Computed values

In6PAs5 (P3m1), -2.4% biaxial strain in the (0001) plane by PET-OMAD-S (machine-learned potential) (remark: without LO-TO splitting) → top optical phonon 317 cm⁻¹